DFT results

Q: What does PET-MAD-S 1.6 (machine-learned potential) give for Au2CaSiS4 [#31]?
A: The bulk modulus K is 28 GPa.

Q: What does r2SCAN+rVV10 give for ZnSbP [#156]?
A: The bulk modulus K is 74 GPa.

Q: What does DFT-HSE06 give for ScZrTi2Sb2 [#107]?
A: The bulk modulus K is 114 GPa.

Task: estimate the SevenNet-l3i5 (machine-learned potential) result for CaY2Te3 [#164].
Answer: bulk modulus K 44 GPa

Task: estimate the DFT-PBEsol result for BaSiSe3 [#12].
Answer: bulk modulus K 29 GPa

Q: What does DFT-PBEsol give for Cu2As [#225]?
A: The bulk modulus K is 115 GPa.

Task: estimate the SevenNet-l3i5 (machine-learned potential) result for ordered Hf0.5Zr0.5SiAs [#99].
Answer: bulk modulus K 127 GPa

Task: estimate the vdW-DF2 result for Cd3HgSe2Te2 [P3m1].
Answer: bulk modulus K 32 GPa

Q: What does PET-MAD-S 1.6 (machine-learned potential) give for ScTi2Si2 [#127]?
A: The bulk modulus K is 115 GPa.

Task: estimate the PET-OMAD-S (machine-learned potential) result for Ag4LaY [#216].
Answer: bulk modulus K 72 GPa

Q: What does DFT-HSE06 give for ZrPt2 [#71]?
A: The bulk modulus K is 198 GPa.

Q: What does PET-MAD-S 1.6 (machine-learned potential) give for ordered Rb0.25K0.5Na0.25Br [#10]?
A: The bulk modulus K is 16 GPa.

Task: estimate the DFT-PBEsol result for ZnCd3SeTe3 [Pmm2].
Answer: bulk modulus K 46 GPa

Task: estimate the PET-OMAD-S (machine-learned potential) result for Ti3Pt3Ge2Si [#119].
Answer: bulk modulus K 161 GPa

Q: What does DFT-PBEsol give for Ag3CuAl2 [#156]?
A: The bulk modulus K is 111 GPa.

Q: What does DFT (LDA) give for ordered Rb0.8K0.2H [#166]?
A: The bulk modulus K is 16 GPa.

Task: estimate the MACE-MPA-0+D3(BJ) (machine-learned potential) result for Ag2N2C2SO [#6] (remark: doubtful: it relaxed to a cell whose proportions differ from the given one's by over 8%).
Answer: bulk modulus K 15 GPa

Q: What does Stillinger-Weber (force field) give for Zn2SeTe [Pmc21]?
A: The bulk modulus K is 74 GPa.

Q: What does Stillinger-Weber (force field) give for ordered Cd0.6Zn0.2Hg0.2Se0.6Te0.4 [#8]?
A: The bulk modulus K is 51 GPa.

Task: estimate the EAM (force field) result for TaAu5 [#12] (remark: doubtful: it relaxed to a cell whose proportions differ from the given one's by over 8%).
Answer: bulk modulus K 147 GPa

Q: What does DFT-PBEsol give for RbTlInNbTe4 [#23]?
A: The bulk modulus K is 17 GPa.

Q: What does EAM (force field) give for TaTiMo2 [Cmmm]?
A: The bulk modulus K is 198 GPa.

Task: estimate the DFT-PBEsol result for Ru2CuAl [#225].
Answer: bulk modulus K 230 GPa

Q: What does SevenNet-l3i5 (machine-learned potential) give for MgTaIr2 [P4/mmm]?
A: The bulk modulus K is 157 GPa.

Task: estimate the PET-OMAD-S (machine-learned potential) result for LaInS2 [#166].
Answer: bulk modulus K 58 GPa

Q: What does DFT-HSE06 give for MgNi2In [#123]?
A: The bulk modulus K is 115 GPa.

Task: estimate the PET-MAD-S 1.6 (machine-learned potential) result for ScPd2Sb [I4/mmm].
Answer: bulk modulus K 113 GPa

Task: estimate the DFT-PBEsol result for Mo2InGaO6 [Pm].
Answer: bulk modulus K 85 GPa

Task: estimate the DFT (LDA) result for Mo6AlGe [Pm-3].
Answer: bulk modulus K 259 GPa

Task: estimate the PET-MAD-S 1.6 (machine-learned potential) result for Ba2Ca2SbTe2Cl [I4/mmm].
Answer: bulk modulus K 30 GPa

Q: What does DFT-HSE06 give for BaAuSn [#194]?
A: The bulk modulus K is 43 GPa.

Q: What does PET-OMat-S (machine-learned potential) give for LaAuZn2Ga [#44]?
A: The bulk modulus K is 76 GPa.